Computed values

the orthorhombic Ta3N5(001) surface (Cmcm, #63) (20.7 Å film) was studied in LDA, where its electron affinity χ equals 4.03 eV.